According to v2-sregTM, Sc$_3$Pd$_2$Cu (No. 164) has a density of states within about 0.4 eV of the Fermi energy of 0.730 states/eV per atom.
At the DFT-r2SCAN level, LaRhNiSi$_2$ (No. 119) shows a density of states within about 0.4 eV of the Fermi energy of 0.764 states/eV per atom.
According to DFT-r2SCAN, the Zn$_{\mathrm{Hg}}$ defect (next to 4 Te) in Hg$_4$STe$_3$ (No. 115) (1 in every 16 substituted) has a substitution energy E$_{sub}$ of -0.71 eV.
According to DFT-r2SCAN, the neutral Va$_{\mathrm{Cu}}$ defect (next to 2 Au, 6 Cu and 4 Pt) in Pt$_2$AuCu$_5$ (No. 139) (32-atom supercell, referenced to the pure elements) has an E$_{form}$ of 1.21 eV.
According to DFT-HSE06, the Ag$_{\mathrm{Bi}}$ defect in Bi$_2$Si$_3$O$_9$ (No. 176) (1 in every 4 substituted) has a theoretical maximum bandgap in the neighbourhood of the Fermi energy of 3.752 eV, a theoretical occupied-unoccupied gap of 1.246 eV, a net magnetic moment of the simulation cell (spin only) of 2 μ_B and a maximum site-projected spin moment of 0.699 μ_B.
At the DFT-PBEsol level, ScHfCoZn (No. 99) (remark: without LO-TO splitting) shows a highest Γ-point phonon frequency of 243 cm^-1.
At the HSE12 level, a (110)-oriented surface of AuZn$_2$Ga (No. 123) (7.4 Å thick) shows a theoretical band-gap energy of 0.00 eV.
According to DFT-HSE06, a neutral Ga-on-In antisite (next to 2 As and 2 Sb) in In2Ga3AsSb4 (Imm2) (30-atom cell) has a theoretical maximum bandgap in the neighbourhood of the Fermi energy of 0.260 eV and a theoretical occupied-unoccupied gap of 0.260 eV.
At the DFT-PBEsol level, a (11-20) film of ScMoC2 (about 8 Å thick (on the ordered crystal's own axes), with Y for the outermost Sc) shows an average distance from each atom to its closest neighbor of 2.017 angstrom, a thickness between the outermost atoms of 6.708 angstrom and a nearest-neighbour distance from a substitution site to the rest of the slab of 2.381 angstrom.
According to MACE-MPA-0+D3(BJ) (machine-learned potential), the neutral Va$_{\mathrm{O}}$ defect (site 1 of 3) in BaO$_6$Br$_2$ (No. 15) (36-atom supercell, referenced to the pure elements) has an E$_{form}$ of 0.89 eV.
According to mTASK, a (110)-oriented surface of Ca$_3$Mg$_2$Al (No. 123) (10.8 Å thick) has a density of states within about 0.2 eV of the Fermi energy of 0.675 states/eV per atom.
At the DFT-HSE06 level, the (100) surface of ScZrTiAl (P4/nmm) (8.3 Å film) (remark: doubtful: it includes the strain energy of another functional's geometry) shows a surface energy per unit area of 1.60 J/m^2.
At the optPBE-vdW level, a (10$\bar{1}$0)-oriented surface of InSnBr$_3$ (No. 148) (4.5 Å thick) shows a theoretical direct band gap of 2.883 eV.
According to DFT-PBEsol, a (11$\bar{2}$0)-oriented surface of CoNi$_5$ (No. 187) (3.7 Å thick) has a surface energy per unit area of 2.75 J/m^2.
At the PET-OMat-S (machine-learned potential) level, the neutral Va$_{\mathrm{Sb}}$ defect in SrCa$_8$Sb$_6$ (No. 148) (30-atom supercell, referenced to the pure elements) shows an E$_{form}$ of 3.23 eV.
According to PET-OMAD-S (machine-learned potential), YSc$_2$In$_2$N$_5$ (No. 139) has an isotropic shear modulus μ (Hill approximation) of 113.6 GPa, a Young's modulus E in the Hill approximation of 280.4 GPa, a stiffness matrix element C11 of 351.3 GPa, a stiffness matrix element C12 of 72.71 GPa, a stiffness matrix element C13 of 104.6 GPa and a stiffness matrix element C33 of 314.3 GPa.
According to optB88-vdW, a (11$\bar{2}$0)-oriented surface of RhCoNiAl$_3$ (No. 156) (8.2 Å thick) has a total magnetic moment per atom of 0.00 μB per atom.
At the DFT-r2SCAN level, the neutral Va$_{\mathrm{Cu}}$ defect (next to 4 In and 8 Ni) in Ni$_5$Cu$_3$In$_4$ (No. 10) (24-atom supercell, referenced to the pure elements) shows an E$_{form}$ of 1.10 eV.
According to SevenNet-l3i5+D3(BJ) (machine-learned potential), the Cr$_{\mathrm{Ge}}$ defect in GeS$_2$ (No. 137) (1 in every 8 substituted) has a substitution energy E$_{sub}$ of 0.09 eV.
According to DFT-PBEsol, the Ga$_{\mathrm{Al}}$ defect in VAl$_{12}$ (No. 204) (1 in every 24 substituted) has a density of states within about 0.4 eV of the Fermi energy of 0.537 states/eV per atom.
According to DFT-HSE06, the neutral Pt$_{\mathrm{Cu}}$ defect (site 1 of 6) in Pt$_2$Cu$_3$ (No. 6) (supercell of 30 atoms) has a density of states within about 0.4 eV of the Fermi energy of 0.381 states/eV per atom.
In the lab, Fe0.5Ni0.5 (alloy, Fm-3m) shows a saturation moment per atom of 1.56 μB (single crystal, 300 K, disordered, volume magnetization). According to DFT-r2SCAN, tetrataenite (FeNi) has a total magnetic moment per atom of 1.77 μB per atom.
According to WC, a neutral Cu vacancy in W2RuCuAl4 (Pmm2) (32-atom cell, from the pure elements) (remark: doubtful: it includes the strain energy of another functional's geometry) has an E$_{form}$ of 1.33 eV.
At the r2SCAN+rVV10 level, Y$_2$MnAsO$_8$ (No. 119) (remark: doubtful) shows an effective mass of electrons of 2.43 m_e.